amorphous ZrSiO4, one H2 molecule, at one cell's lowest site, centred 2.81 Å from the nearest atom of the undisturbed glass, closest contact H to O 2.61 Å
functional: rev-vdW-DF2 on r2SCAN+rVV10 geometries
remark: not checked against measurements; a learned potential made the glass
gas insertion energy E_ins (w.r.t. the free gas, negative for binding): -0.12 eV

Nb4N3 (I4/mmm), Cl bound to the N vacancy, lowest-energy V_N site, Cl coordination: 6 Nb + 8 N, incl. E_f(V_N), μ_Cl from HCl with H2 released, μ_N from pure N
functional: r²SCAN
remark: not checked against measurements
energy of solution ΔE_sol (ZPE not included): 5.11 eV
solution energy E_sol including zero-point energy: 5.12 eV

Ta4N3 (I4/mmm), F bound to the N vacancy, lowest-energy V_N site, F coordination: 5 Ta + 4 N, incl. E_f(V_N), μ_F from HF with H2 released, μ_N from pure N
functional: RPBE on rescaled r2SCAN geometries
remark: not checked against measurements
energy of solution ΔE_sol (ZPE not included): 3.54 eV
heat of solution with the ZPE correction calculated in r2SCAN: 3.50 eV

NbN (P-6m2), substitutional Zn on the Nb site
functional: PBEsol on r2SCAN geometries
remark: not checked against measurements
solution energy of Zn relative to bulk Zn and bulk Nb: 4.06 eV

one Ta interstitial in carbon-doped oxide (SiCOH) with one in four bridges being CH2, net charge 0, mean of per-cell minimum-energy sites
functional: PBEsol on r2SCAN geometries
remark: not checked against measurements; the glass is a bond-switching model
formation energy in the Ta-rich limit (bulk Ta reference): 4.17 eV
solution energy with a gas-phase Ta atom as reference: -4.77 eV

MoSi2 (I4/mmm), Pd on Mo's site, rich limits set by the pure elements or spontaneous vacancies, ignoring other compounds
functional: r²SCAN
remark: not checked against measurements; may not be converged with the cell's size
Pd impurity formation energy in the Mo-rich limit, referenced to bulk Pd: 2.37 eV
Pd impurity formation energy in the Si-rich limit, referenced to bulk Pd: 0.96 eV

ZrN (Fm-3m), Ge in an interstitial position
functional: r²SCAN
remark: not checked against measurements; it pushes an atom of N off its site
Ge defect formation energy (reference: elemental bulk Ge): 8.10 eV

Ni3Si (Pm-3m), substitutional Au on the Si site
functional: PBEsol on r2SCAN geometries
remark: not checked against measurements
solution energy of Au relative to bulk Au and bulk Si: 3.29 eV